formula	symmetry	method	result
Cs2Sn2PtS4	No. 69	r²SCAN	ΔEf -0.65 eV atom⁻¹
Ti2Au3In3	No. 38	GGA-PBEsol	average volume per atom 18.3 Å³/atom